{"compound": "F-exchanged hydroxylated monoclinic HfO2(-111) slab with 2.3 terminal and 2.3 bridging OH nm⁻² and 3.1 F nm⁻² in place of OH", "system": "recoil ejection of HfF from the surface, one trajectory at a recoil energy of 20.18 eV, collective outward-normal kick to HfF including bridging ligands, 6 Hf-O and 1 F-Hf surface bonds, Hf 2.01 Å below the highest atom, 1.31 nm² cell, 0 K, departing species defined as the kicked atoms and any ligands hanging on them, excluding any that split off", "method": "r2SCAN molecular dynamics", "remark": "may be off, as the trajectory didn't conserve energy well", "rise of the departing fragment (at 11.8 fs) [Å]": 0.51, "rise of the departing fragment (at 25.3 fs) [Å]": 1.04, "rise of the departing fragment (at 38.8 fs) [Å]": 1.50, "rise of the departing fragment (at 56.8 fs) [Å]": 2.04, "rise of the departing fragment (at 75.95 fs) [Å]": 2.51, "rise of the departing fragment (at 101.45 fs) [Å]": 3.01}
{"compound": "Br/Al(110) at a coverage of 8.9 atoms/nm²", "system": "recoil ejection of Br from the surface, kick along the outward normal to the Br atom, which has 1 Br-Al bond to the surface and is outermost, 0.90 nm² cell at 0 K, one trajectory after a recoil of 2.707 eV, the departing fragment being the kicked atoms with any ligands that hung on them, less any that have broken away", "method": "r2SCAN molecular dynamics", "rise of the departing fragment (at 22.74 fs) [Å]": 0.56, "rise of the departing fragment (at 46.12 fs) [Å]": 1.04, "rise of the departing fragment (at 81.18 fs) [Å]": 1.54, "rise of the departing fragment (at 357.78 fs) [Å]": 2.01}